## ordered In<sub>0.25</sub>Ga<sub>0.75</sub>As (No. 38)
DFT (PBE) results
E<sub>form</sub>: -0.30 eV/atom

## GaN<sub>5</sub>O<sub>14</sub> (No. 82), ε<sub>biax</sub> = +1.5% in the (001) plane
rev-vdW-DF2 results
remark: doubtful
hole effective mass m<sub>h</sub>* harmonically averaged over directions: 8.866 m₀

## ordered AgGa<sub>0.5</sub>Al<sub>0.5</sub>S<sub>2</sub> (No. 82)
PET-OMAD-S (machine-learned potential) results
V/N: 20.8 Å³ per atom

## ordered Hf<sub>0.25</sub>Zr<sub>0.25</sub>Ti<sub>0.5</sub>N (No. 47), ε<sub>biax</sub> = +0.8% in the (010) plane
DFT (PBEsol) results
remark: without LO-TO splitting
highest-frequency Γ mode without LO–TO splitting: 603 cm⁻¹

## rock-salt VN (Fm-3m)
rev-vdW-DF2 results
calculated band gap E<sub>g</sub>: 0.00 eV
measured: band gap = 0 eV (NaCl type, a metal, no gap)

## cubic potassium tetrahydroborate (No. 216), uniaxial strain ε = -1% along [110]
DFT (PBE) results
static dielectric constant κ: 5.2

## BaNiSe<sub>2</sub> (No. 166)
SevenNet-l3i5 (machine-learned potential) results
E<sub>form</sub>: -0.79 eV/atom

## Na<sub>2</sub>HfMoO<sub>6</sub> (No. 146)
LAK results
remark: doubtful
hole effective mass m<sub>h</sub>* harmonically averaged over directions: 3.889 m₀

## Ag<sub>7</sub>VO<sub>6</sub> (No. 146)
PBE+U results
V/N: 15.7 Å³ per atom

## ordered Mg<sub>0.25</sub>Cd<sub>0.5</sub>Zn<sub>0.25</sub>O (No. 6), ε<sub>biax</sub> = +1.6% in the (100) plane
DFT (PBEsol) results
V/N: 13.7 Å³ per atom

## In2GaAlO6 (P-6m2)
WC results
electron effective mass m*: 0.24 m₀

## Sr<sub>2</sub>OsGeO<sub>6</sub> (No. 225)
WC results
net magnetization: 0.20 μB/atom